InAs (space group F-43m) doped with Be to 1.1×10²¹ cm⁻³ (6.25% substitution of In), periodic dopant array, charge state q = 0, cell fixed to the undoped r2SCAN+rVV10 lattice, no SOC by LAK on r²SCAN geometries (remark: not checked against measurements) → Fermi level position below the VBM in a rigid-band model of the undoped host with the same number of holes 0.273 eV, N(E_F) of the undoped host with rigid bands at the same hole concentration 6.5e+21 per eV per cm³
InAs (F-43m) at a substitutional Cd doping level of 6.6×10²⁰ cm⁻³ (In-site dopant fraction x = 3.7%), periodic dopant array, charge state q = 0, cell fixed to the undoped r2SCAN+rVV10 lattice, no SOC by TASK on r²SCAN geometries (remark: not checked against measurements) → VBM position above E_F 0.205 eV, E_CBM − E_F 0.846 eV
GaAs (F-43m) with Be on 3.7% of the Ga sites (8.1×10²⁰ cm⁻³), periodic array of neutral dopants, at the undoped r2SCAN lattice, no spin-orbit coupling by r²SCAN (remark: not checked against measurements) → ε_v − ε_F for the undoped host with a jellium background at matched hole concentration 0.251 eV
heavily thallium-doped germanium (Fd-3m, 3.12% of sites substituted, 1.4×10²¹ cm⁻³), periodic dopants in charge state q = 0, undoped lattice parameters from r2SCAN, w/o SOC, CB edge taken as E_c(L) by TASK on r²SCAN geometries (remark: not checked against measurements) → ε_v − ε_F for the undoped host with a jellium background at matched hole concentration 0.540 eV
2H-MoSe2:Ta (P63/mmc, [Ta] = 6.7×10²⁰ cm⁻³, 4.17% of Mo sites), bulk layered material, ordered neutral dopants, lattice constants fixed at pristine r2SCAN+rVV10 values, SOC neglected by r²SCAN on r²SCAN+rVV10 geometries (remark: not checked against measurements; the sampled k-points may miss some valleys) → ε_v − ε_F for the undoped host with a jellium background at matched hole concentration 0.285 eV
heavily boron-doped silicon (Fd-3m, 3.12% of sites substituted, 1.5×10²¹ cm⁻³), neutral dopants arranged periodically, fixed undoped r2SCAN cell, without spin-orbit interaction by r²SCAN (remark: not checked against measurements) → Fermi level position below the VBM in a rigid-band model of the undoped host with the same number of holes 0.396 eV, N(E_F) of the undoped host with rigid bands at the same hole concentration 6.3e+21 per eV per cm³
InAs (F-43m) with Ge on 1.56% of the As sites (2.8×10²⁰ cm⁻³), periodic array of neutral dopants, at the undoped r2SCAN+rVV10 lattice, no spin-orbit coupling by LAK on r²SCAN geometries (remark: not checked against measurements) → ε_v − ε_F for the undoped host with a jellium background at matched hole concentration 0.111 eV
GaAs (F-43m) at a substitutional Mg doping level of 8.1×10²⁰ cm⁻³ (Ga-site dopant fraction x = 3.7%), neutral dopants arranged periodically, fixed undoped r2SCAN cell, without spin-orbit interaction by LAK on r²SCAN geometries (remark: not checked against measurements) → VBM position above E_F 0.230 eV, E_CBM − E_F 1.630 eV
GaAs (F-43m) at a substitutional Zn doping level of 8.1×10²⁰ cm⁻³ (Ga-site dopant fraction x = 3.7%), neutral dopants arranged periodically, fixed undoped r2SCAN cell, without spin-orbit interaction by LAK on r²SCAN geometries (remark: not checked against measurements) → Fermi level position below the VBM in a rigid-band model of the undoped host with the same number of holes 0.247 eV, N(E_F) of the undoped host with rigid bands at the same hole concentration 5.2e+21 per eV per cm³
2H-MoS2 (P63/mmc) with V on 12.5% of the Mo sites (2.3×10²¹ cm⁻³), bulk layered crystal, periodic array of neutral dopants, at the undoped r2SCAN+rVV10 lattice, no spin-orbit coupling by HSE06 on r²SCAN+rVV10 geometries (remark: not checked against measurements) → Fermi level position below the VBM in a rigid-band model of the undoped host with the same number of holes 0.717 eV, N(E_F) of the undoped host with rigid bands at the same hole concentration 9.9e+21 per eV per cm³
SiGe (F-43m) at a substitutional In doping level of 2.2×10²⁰ cm⁻³ (Si-site dopant fraction x = 0.926%), ordered alloy phase, periodic dopants in the neutral charge state, undoped r2SCAN lattice vectors, spin-orbit effects omitted by LAK on r²SCAN geometries (remark: not checked against measurements) → ε_v − ε_F for the undoped host with a jellium background at matched hole concentration 0.134 eV
Ge (Fd-3m) with Al on 3.12% of the Ge sites (1.4×10²¹ cm⁻³), periodic array of neutral dopants, at the undoped r2SCAN lattice, no spin-orbit coupling, conduction band edge taken at L by LAK on r²SCAN geometries (remark: not checked against measurements) → VBM position above E_F 0.464 eV, E_CBM − E_F 1.210 eV
heavily gallium-doped silicon (Fd-3m, 3.12% of sites substituted, 1.5×10²¹ cm⁻³), neutral dopants arranged periodically, fixed undoped r2SCAN cell, without spin-orbit interaction by HSE06 on r²SCAN geometries (remark: not checked against measurements) → ε_v − ε_F for the undoped host with a jellium background at matched hole concentration 0.397 eV
As-substituted 2H-MoS2 (P63/mmc, 6.25% of the S sublattice, 2.3×10²¹ dopants/cm³), bulk layered material, ordered neutral dopants, lattice constants fixed at pristine r2SCAN+rVV10 values, SOC neglected by r²SCAN on r²SCAN+rVV10 geometries (remark: not checked against measurements) → ε_v − ε_F for the undoped host with a jellium background at matched hole concentration 0.700 eV
GaAs (space group F-43m) doped with Cd to 1.4×10²¹ cm⁻³ (6.25% substitution of Ga), neutral dopants arranged periodically, fixed undoped r2SCAN cell, without spin-orbit interaction by r²SCAN (remark: not checked against measurements) → ε_v − ε_F for the undoped host with a jellium background at matched hole concentration 0.346 eV
Nb-substituted 2H-WSe2 (P63/mmc, 12.5% of the W sublattice, 2.0×10²¹ dopants/cm³), bulk layered material, ordered neutral dopants, lattice constants fixed at pristine r2SCAN+rVV10 values, SOC neglected by r²SCAN on r²SCAN+rVV10 geometries (remark: not checked against measurements) → Fermi level position below the VBM in a rigid-band model of the undoped host with the same number of holes 0.456 eV, N(E_F) of the undoped host with rigid bands at the same hole concentration 1.2e+22 per eV per cm³